* HfRhPtMg (I-4m2, tetragonal): PBEsol volume 16.1 Å³/atom
* RbScTe2 (P6_3/mmc, hexagonal): LDA mean electron effective mass 0.54 m_e
* Cu4Ni2Sn3Sb3 (R32, rhombohedral), +2% (11-20) biaxial strain: HSE06 (remark: doubtful) energy relative to the unstrained cell 5.133 meV/atom
* Ta2CrFe (Fm-3m), +1% biaxial strain in the (001) plane: HSE06 (remark: without LO-TO splitting) highest zone-center phonon frequency 318 cm-1
* In2Al2P3As (R3m, rhombohedral): r²SCAN density 3.960 g/cm³, mean distance to the nearest neighbour 2.444 Å, lattice constant a 4.053 Å, lattice constant c 39.92 Å, mean distance from the Al site to its 4 nearest neighbours 2.426 Å
* In4BiSb2Se (I-42m, tetragonal), +2% (100) biaxial strain: PBEsol lowest optical phonon at the zone centre (negative if imaginary) 30.22 cm⁻¹
* Cd2Zr3O8 (C2/m, monoclinic), uniaxial [001] strain of -1.6%: HISS+SOC calculated band gap 5.77 eV
* ZrGeO4 (I4_1/a, tetragonal), pressurized to 5 GPa: HSE06@PBE calculated band gap 6.09 eV
* Ga5P2As2Sb (Imm2): PBEsol formation energy -0.27 eV/atom
* PtAu (P-3m1, trigonal): LDA volume 15.8 Å³/atom
* AuCd (Pnma, orthorhombic), fixed AuGa cell: PBEsol mean distance to the nearest neighbour 2.669 Å, mean distance from the Cd site to its 8 nearest neighbours 2.731 Å
* rocksalt CaO: PBEsol bulk modulus 116 GPa; vs observed: bulk modulus 113 GPa (lime, 298 K)
* PtPdAgMg (Pmmm, orthorhombic): PBEsol lowest optical phonon at the zone centre (negative if imaginary) 109.5 cm⁻¹, electron-phonon coupling constant λ 0.173, electrons' mean free path at 300 K 23.81 nm
* Sr2CaSe3 (P-3m1, trigonal): PBEsol static dielectric constant 11.7
* HfTi2SiC4 (P3m1): r2SCAN+D3(BJ)-ATM hole mass (harmonic mean over directions) 1.137 m_e
* TiRuAl2 (F-43m, cubic): PET-MAD-S 1.6 (machine-learned potential) lowest optical phonon at the zone centre (negative if imaginary) 173.4 cm⁻¹, mean lattice thermal conductivity at 300 K 11.83 W/(m K), mean lattice thermal conductivity at 300 K with a single isotope of each element 12.17 W/(m K)